| formula | symmetry | system | theory | remark | result | observed |
|---|---|---|---|---|---|---|
| NaGa3Al | P6/mmm | - | PET-MAD-S 1.6 (machine-learned potential) | without LO-TO splitting | highest-frequency Γ mode without LO–TO splitting 293 1/cm | - |
| Hf3ZrO8 | P-43m, no. 215 | - | GGA-PBE | - | static εr 37.8 | - |
| Ge2SiN4 | I-42d, no. 122 | uniaxial strain ∥ [100]: -1.5% | MACE-MPA-0+D3(BJ) (machine-learned potential) | - | cell volume per atom 10.8 Å^3/atom | - |
| sinoite (disilicon dinitride oxide) | - | uniaxial strain ∥ [100]: -1.2% | HSE06@PBE | - | computed direct gap Eg,dir 6.702 eV | - |
| molybdenum sulfoselenide (MoSeS) | P-3m1, no. 164 | uniaxial strain ∥ [11-20]: -1.5% | GFN1-xTB (tight binding) | doubtful: it relaxed to a cell whose proportions differ from the given one's by over 8% | cell volume per atom 18.8 Å^3/atom | - |
| lanthanum mononitride (LaN) | P63mc, no. 186 | lattice parameters set to AcN values | HSE06 | - | computed VBM–CBM gap 2.18 eV | - |
| RbK2CrF7 | P4/mbm | - | PBE+U | - | maximum site-projected spin moment 2.000 μB | - |
| wurtzite indium monoarsenide | P63mc, no. 186 | at a pressure of 3 GPa | GGA-PBE | - | a 4.288 Å; length of lattice vector c 7.051 Å; density 5.613 g/cm^3; mean nearest-neighbour distance 2.630 Å; minimum first-shell distance around As 2.630 Å; distance from As to its farthest first-shell neighbor 2.638 Å | InAs (F-43m) at ambient pressure: density 5.68 g/cm³ (300 K); InAs (wurtzite, P63mc) at ambient pressure: a = 4.274 Å |